First-principles data

Hf6Zn7 [R-3m] by r²SCAN => magnetic moment 0.00 μB/atom
Ti2Sn3O10 [Cmm2] by DD-r2SCANH with spin-orbit coupling => theoretical band gap Eg 4.21 eV
CoTi2O5 [Cmcm] by r2SCAN+U+rVV10 => largest atomic magnetic moment 2.54 μB, magnetisation μ0M 0.00 T, FM stabilisation energy against the most favourable competing order -13 meV per magnetic atom
alpha-BeSO4 by HSE06 => theoretical band gap Eg 9.10 eV